r2SCAN gives Al2 Mg1 Mn1 Pt4 in R-3m an Im ε_inter at ħω = 0.5 eV of 53, an Im ε_inter at ħω = 0.75 eV of 19, an Im ε_inter at ħω = 1 eV of 11, an Im ε_inter at ħω = 1.25 eV of 13, an Im ε_inter at ħω = 1.5 eV of 13 and an Im ε_inter at ħω = 2 eV of 8.6.
r2SCAN gives Ag2 Ca3 Pd7 in R-3m an Im ε_inter at ħω = 0.5 eV of 38, an Im ε_inter at ħω = 0.75 eV of 31, an Im ε_inter at ħω = 1 eV of 40, an Im ε_inter at ħω = 1.25 eV of 39, an Im ε_inter at ħω = 1.5 eV of 30 and an Im ε_inter at ħω = 2 eV of 18.
r2SCAN predicts that La5 Ni5 Zn2 in C2/m has an Im ε_inter at ħω = 0.5 eV of 87, an Im ε_inter at ħω = 0.75 eV of 48, an Im ε_inter at ħω = 1 eV of 33, an Im ε_inter at ħω = 1.25 eV of 26, an Im ε_inter at ħω = 1.5 eV of 26 and an Im ε_inter at ħω = 2 eV of 22.
r2SCAN+rVV10 gives Rb2SbBr6 (rubidium hexabromoantimonate(IV)) in Fm-3m an Im ε_inter at ħω = 0.5 eV of 0.00, an Im ε_inter at ħω = 0.75 eV of 0.00, an Im ε_inter at ħω = 1 eV of 0.00, an Im ε_inter at ħω = 1.25 eV of 0.00, an Im ε_inter at ħω = 1.5 eV of 0.12 and an Im ε_inter at ħω = 2 eV of 0.96.